Ca3TlCs4F12 (Im-3m) / r²SCAN / average Bader volume of Cs: 33.5 Å³ / average Bader volume of Tl: 19.2 Å³ / average Bader volume of Ca: 11.6 Å³ / average Bader volume of F: 16.2 Å³
Ruddlesden-Popper Co2Sr3O7 / r²SCAN+U / R(450 nm): 31 % / R(550 nm): 37 % / R(633 nm): 49 % / R(650 nm): 49 %